Computed values

[DFT-r2SCAN] VAg₃Te₄ (P4̄3m), bismuth substituting for tellurium, with 6.25% bismuth: length of lattice vector a = 6.410 angstrom, doped-site bond distance d_avg, averaged over the 4 nearest neighbours = 2.764 angstrom, ΔV/V (per-atom volumes) = 0.059 %
[DFT-PBEsol] Co₃Si (Cmcm), (010) face, 7.3 Å thin film: workfunction = 4.92 eV
[DFT-HSE06] FrPbCO3F (P-6m2), (11-20) surface, 5.4 Å film: γ_surf = 0.13 J m-2
[DFT-PBEsol] InMgSrBa (F4̄3m) (remark: without LO-TO splitting): highest Γ-point phonon frequency = 152 cm-1
[DFT-HSE06] Cu₂Ni (P3̄m1), neutral boron at an interstitial site, 27-atom cell, Cu-rich growth conditions (remark: doubtful: it includes the strain energy of another functional's geometry): formation enthalpy = 0.55 eV
[rVV10] ZnAlGaSiAs4 (I-4): formation energy = -0.29 eV/atom
[DFT-HSE06] Tl2Au4S3 (Pmmn), neutral Tl vacancy, 36-atom cell (remark: doubtful): total spin magnetic moment of the cell = 0.000 Bohr magnetons, largest single-site spin moment (m_max) = 0.000 Bohr magnetons
[DFT-r2SCAN] CuPd₁₄Ta (P4/mmm): density of states N(E) averaged over approximately E_F ± 0.4 eV = 0.948 states/eV per atom
[EV93] Al₃Ga₂In₃N₈ (Cmm2): calculated widest band gap in the vicinity of the Fermi level = 1.375 eV, calculated ε(lowest unoccupied) − ε(highest occupied) = 1.375 eV
[MACE-MPA-0 (machine-learned potential)] VNb₂TaN₄ (P3m1): Voigt–Reuss–Hill shear modulus = 129.8 GPa, isotropic Young's modulus in the Voigt–Reuss–Hill (VRH) scheme = 343.8 GPa, C11 = 551.4 GPa, C12 = 215.5 GPa, C13 = 188.4 GPa, C33 = 662.7 GPa
[r2SCAN+D3(BJ)] Al₃InN₃P (Pm), neutral aluminum monovacancy (site 1 of 3), 32-atom cell, chemical potentials of the pure elements: formation enthalpy = 6.52 eV
[DFT-r2SCAN] L21 GaCu₂Sc, (110) face, 6.5 Å thin film: calculated band gap E_g = 0.00 eV